First-principles data

rSCAN gives Sr3PbS in Pm-3m a calculated energy band gap of 0.00 eV.
PBEsol+U gives Al3GdLa2Te6 in P1 a calculated energy band gap of 0.21 eV.
r²SCAN50 predicts that CsGaSe2 in C2/c (at 2 GPa) has a calculated energy band gap of 5.96 eV.
HSE12 predicts that AlAsGa3Sb3 in Cm has a calculated energy band gap of 0.74 eV.
HSE12 gives Cd3MgO4 in P-43m (-1.5% uniaxial strain along [110]) a calculated energy band gap of 2.25 eV.
DD-PBE0 gives CdMgO4Zn2 in I-42m a calculated energy band gap of 2.64 eV.
HSEsol predicts that AlCTi3 in Pm-3m (+2.25% uniaxial strain along [110], other dimensions held) has a calculated energy band gap of 0.00 eV.
hybrid DFT (HSE06) predicts that CTa2Zr in P63/mmc has a calculated energy band gap of 0.00 eV.
DFT (r2SCAN) gives HfTiSe2Te2 in P3m1 (on the lattice of HfZrSe2Te2) (remark: doubtful: the gap is so narrow that the bands may be crossed or inverted) a calculated energy band gap of 0.03 eV.
r²SCANh+SOC gives CdHg2S5SeZn3 in Cm (+3.6% biaxial strain in the (001) plane) a calculated energy band gap of 1.30 eV.
DFT (r2SCAN) predicts that NiAs-type CuSn in P63/mmc has a calculated energy band gap of 0.00 eV.
DD-RSH-CAM gives AsMg2N3 in Cmc21 a calculated energy band gap of 4.96 eV.
RS-DDH predicts that F3Na3O3Te in R3 (at 6 GPa) has a calculated energy band gap of 7.16 eV.
GW (G0W0 from PBE) predicts that GeSi3 in P-4m2 has a calculated energy band gap of 0.80 eV.
hybrid DFT (HSE06) predicts that KRbGa2Te4 in I422 has a calculated energy band gap of 1.57 eV.
DFT (r2SCAN) predicts that LiZrRhSn in F-43m has a calculated energy band gap of 1.50 eV.
hybrid DFT (HSE06) gives AsHNaRb in P3m1 a calculated energy band gap of 1.47 eV.
HISS predicts that H2La2SeTe in P-6m2 (on the lattice of Lu2TeSeH2) has a calculated energy band gap of 2.54 eV.
B3PW91 gives AlAs6BGa2Y2 in C2 a calculated energy band gap of 1.70 eV.
DD-RSH-CAM gives ClO3Tl in R3m a calculated energy band gap of 7.09 eV.
TASK gives CaF6HgSr in Imm2 a calculated energy band gap of 4.60 eV.
DD-PBE0 predicts that AlAsInP in R3m (+3% biaxial strain in the (0001) plane) has a calculated energy band gap of 1.31 eV.
DFT (r2SCAN) predicts that HgMg4S5 in I-4m2 has a calculated energy band gap of 2.36 eV.
HSE03 gives full-Heusler Co2ScSn a calculated energy band gap of 0.00 eV.